Computed values

Calculations on SiH3CH3 adsorbed on W(110) with optB88-vdW//rev-vdW-DF2 (remark: the same calculation in rev-vdW-DF2 missed its lab check) yield a surface binding energy of the adsorbate, E_b (negative if bound) of -2.62 eV and a formation energy w.r.t. CH4(g) + SiH4(g) + H2(g) of -2.37 eV.

Calculations on the reaction CH2NH* → CHNH* + H* on Ru(0001) with harmonic transition-state theory on rev-vdW-DF2 (remark: this method missed its lab check on barriers) yield a log10 k_fwd (s⁻¹) at 200 °C of 12.8, a log10 k_fwd (s⁻¹) at 300 °C of 12.9, a log10 k_fwd (s⁻¹) at 400 °C of 13.0, a log10(k_rev/s⁻¹) at 300 °C, per site at unit coverages of 7.7 and a log₁₀ of the surface reaction probability per collision from the gas phase at 300 °C of 0.0.

Calculations on the gas-phase reaction TaCl5 + H2S → TaCl4(SH) + HCl with transition-state theory on PBE0-D3(BJ) (remark: not checked against measurements; the saddle lies below the separated products; the barrier from the reactants' complex may be much higher) yield a base-10 logarithm of the per-molecule reaction rate in s⁻¹ at 200 °C and p(co-reactant) = 100 Pa of 0.8, a base-10 logarithm of the per-molecule reaction rate in s⁻¹ at 300 °C and p(co-reactant) = 100 Pa of 1.1 and a base-10 logarithm of the per-molecule reaction rate in s⁻¹ at 400 °C and p(co-reactant) = 100 Pa of 1.4.

With LAK on r²SCAN geometries, we obtain for an O atom (bonded to 1 In and 2 Ga; 2.68 Å from the defect) at interstitial H (charge +1; as a hydroxyl; nearest metals In at 2.4 Å, Ga at 2.5 Å, Ga at 2.6 Å, Ga at 2.8 Å and Ga at 3.0 Å) in amorphous indium gallium zinc oxide with an atomic ratio of In:Ga:Zn = 1:4:1 (remark: such values missed their lab check; a learned potential made the glass) a ¹⁷O quadrupole coupling constant (C_Q) of 5.34 MHz.

Calculations on polar o-HfO2 with 12.5% of the cations replaced by Pr and 3.12% of the O sites left vacant as compensation (fully relaxed Hf28Pr4O62 supercell, one special quasi-random structure) with r2SCAN (remark: not checked against measurements; the polar phase is strongly distorted; 4f levels left out) yield a calculated bandgap (counting any defect levels) of 4.50 eV.

With rev-vdW-DF2 with HSE06 band edges, we obtain for Ru_i in rhombohedral germanium(II) telluride (chemical potentials referenced to the elemental phases) (remark: a lower state may be missing; not checked against measurements) a midgap formation energy of 1.42 eV and a defect charge state q (E_F at midgap) of -2 e.

Calculations on Os on Si's site in 4H-SiC (P63mc) (in its lowest form at each charge) with DD-r²SCAN (remark: not checked against measurements) yield a lowest eigenvalue of the elastic dipole tensor in charge state 0 (positive for lattice expansion) of 8.9 eV, an intermediate principal elastic dipole component, charge 0 (sign convention: positive = expansive) of 8.9 eV and a largest eigenvalue of the defect force-dipole tensor at charge 0 (positive when the defect expands the lattice) of 9.4 eV.

With r²SCAN + Boltzmann transport, we obtain for single Ti adsorbate per surface cell on the (110) surface of CsCl-type RhAl (simulation cell covering 100 Å² of surface) (remark: this method missed its lab check on pure metals; a wider cell would probably scatter more) a fraction of drift momentum lost in surface scattering, 1 - p (0 if specular) of 0.367, a surface-scattering contribution to the resistivity–thickness product per surface, thick-film limit, averaged over current directions of 10.38 μΩ cm nm, a (ρ_film − ρ_0)·t/2 for a thick film with two identical surfaces, j ∥ [001] of 14.67 μΩ cm nm, a (ρ_film − ρ_0)·t/2 for a thick film with two identical surfaces, j ∥ [1-10] of 6.04 μΩ cm nm, an effective diffuse-scattering area per defect of 26.6 Å² and a Δ(ρt)/n_d with n_d in nm⁻² (clean surface as reference) of 7.51 μΩ cm nm.

Calculations on the gas-phase abstraction RhCl(PF3)2 + SiH3 → Rh(PF3)2 + SiH3Cl with ωB97X-D3(BJ) yield a bond length r(Rh–Cl) (reactant 1, reacting bond) of 2.26 Å, a Rh-Cl Mayer BO (reacting bond, reactant 1) of 0.86 and a Hirshfeld atomic charge on rhodium in reactant 1 of 0.13 e.

With RPBE ΔSCF on r²SCAN+rVV10 geometries, we obtain for an N atom (bonded to 3 C, and to Mo of the surface) of intact adsorbed NMe3 on Mo(110), with half a layer of O in threefold hollows (2×1) (coverage 0.89 per nm²) (remark: its lab check passed, but had no case like this) a BE(N 1s) relative to the Fermi edge with single-line experimental calibration of 399.72 eV.

Calculations on a Pca2_1 HfO2 (101) slab in vacuum (8 cation layers) (biaxially strained by -1.5%, positive and negative faces capped with OH⁻ and H⁺ respectively, 1 of each per 35 Å² cell, polar axis [001]) with HSE06 on r²SCAN+rVV10 geometries (remark: not checked against measurements) yield a surface formation energy (mean of both faces, relative to the equally strained crystal and free H2O at 0 K) of 1.20 J/m², an energy relative to the bulk monoclinic (P21/c) phase without strain and free H2O at 0 K of 424.4 meV per cation and an E_bulk(parent crystal, same strain) − E_bulk(monoclinic P21/c, unstrained) of 95.0 meV per cation.

With HSE06, we obtain for Na_In in ordered In0.125Al0.875N (Cm) (chemically ordered alloy) (remark: a charge may not be stable; the host's gap may be too narrow) a transition level ε(2−/−) measured from the VBM of 1.93 eV and a transition level ε(2−/−) measured down from the CBM of 2.62 eV.